crystal & space group & system & theory & remark & result \\
\hline
alpha-quartz SiO$_{2}$ & P3$_{2}$21 & S–H defect pair (S$_\text{O}$–H$_\text{i}$), most stable geometry for each charge state & DFT-HSE06 & not checked against measurements & change in formation energy at a hydrostatic volume change of -1.5% (charge +1, Fermi level at the valence band top) 56 meV; change in formation energy at a hydrostatic volume change of +1.5% (charge +1, Fermi level at the valence band top) -48 meV; change in formation energy at -2% biaxial strain in the (001) plane (charge +1, Fermi level at the valence band top) 135 meV; change in formation energy at +2% biaxial strain in the (001) plane (charge +1, Fermi level at the valence band top) -98 meV; change in formation energy at -1% strain under uniaxial stress along [100] in the most favourable orientation (charge +1, Fermi level at the valence band top) 13 meV; change in formation energy at +1% strain under uniaxial stress along [100] in the most favourable orientation (charge +1, Fermi level at the valence band top) -42 meV \\
amorphous InGaZnO_x (In/Ga/Zn molar ratio 2/1/3) & - & Zn atom (bonded to 3 O and 1 H; to 4 O without the defect; 1.72 Å from the defect) at an O vacancy holding one H (charge +1; as H on metal; the missing O was bonded to 1 Ga and 3 Zn; nearest metals Zn at 1.8 Å, Zn at 2.0 Å, Zn at 2.3 Å, Ga at 2.9 Å and Zn at 3.4 Å) & DFT-r2SCAN & not checked against measurements; a learned potential made the glass; without the cell's charged background, about 0.2 eV higher per unit of positive charge; with the core hole its sign may differ & initial-state Zn 1s binding-energy shift (relative to its element's mean in the defect-free film) 0.41 eV; initial-state Zn 1s binding-energy shift (relative to the same atom without the defect) 0.49 eV \\
a regular As-As bond with added 2 F near the interface of Al2O3 on As-terminated GaAs(001) & - & 1.0 Å into the GaAs from interface 1, the upper As-terminated (001) face of GaAs against Al2O3 & TASK & one site in one model; one charge is only metastable; the passivant doesn't stay bonded at the defect; the defect moves or rebonds away from this site; the same calculation in HSE06 missed its lab check & transition level above valence band of GaAs (0/-2) -1.18 eV; transition level above valence band of GaAs (-1/-2) -2.67 eV \\
polar orthorhombic (Pca21) HfO$_{2}$ with Ca on 6.25% of the cation sites and Ta on 12.5% of the cation sites & - & relaxed lattice parameters and positions (zero stress), one Hf$_{26}$Ta$_{4}$Ca$_{2}$O$_{64}$ SQS, no configurational averaging & DFT-r2SCAN & not checked against measurements; the atoms moved further after the cell was relaxed, which leaves some stress & mean optical permittivity 4.76 \\
Y_i in amorphous MoN & - & relaxed from the largest voids, site-averaged & PBEsol on r²SCAN geometries & the same calculation in r2SCAN missed its lab check; a learned potential made the glass; other atoms move most in some hops; the glass settled further at some sites; single hops understate the barrier to diffusion & barrier of the easiest single hop 1.92 eV; solution energy at the easiest hop's saddle (against bulk Y) -0.84 eV \\
substitutional F on the O site in amorphous Ga-Zn-O (Ga:Zn = 1:1) & - & on a threefold O site with Ga neighbors at 1.85, 1.86 and 1.87 Å in the pristine host, Fermi energy at the conduction band edge, with respect to ½F$_{2}$ and ½O$_{2}$ & DD-PBE0 & a learned potential made the glass; not checked against measurements; one site in one model & formation energy (charge +1) 0.62 eV \\
Ge(110), with one H on each top Ge atom, after adsorbing 2.2 HCl per nm² & - & removal of one surface atom as GeCl2(g), 1.36 nm² cell & rev-vdW-DF2//r²SCAN+rVV10 & not checked against measurements; a rebuilt layer, which a real surface needn't reach; an upper bound & removal energy (at the easiest site found, with any ligands taken from the surface) 2.77 eV \\
H/β-Si$_{3}$N$_{4}$(10$\bar{1}$0) (6.0 adatoms per nm² on the initially bare surface) & - & in-plane supercell area: 1.32 nm2 & HSE06//r²SCAN+rVV10 & a rebuilt layer, which a real surface needn't reach & highest occupied level of the slab's upper half (relative to vacuum) -5.86 eV; lowest unoccupied level of the slab's upper half (relative to vacuum) -1.53 eV \\